Simulation summary

Q: What does LAK on r²SCAN geometries give for an O atom (bonded to 1 In, 1 Ga and 1 Zn; 3.37 Å from the defect) at interstitial H (charge +1; as a hydroxyl; nearest metals Zn at 2.4 Å, Ga at 2.5 Å, Ga at 2.5 Å, In at 2.6 Å and In at 3.0 Å) in amorphous InGaZnO4 of low density (5.53 g/cm³) (remark: such values missed their lab check; a learned potential made the glass)?
A: The quadrupole coupling C_Q of ¹⁷O is 5.71 MHz.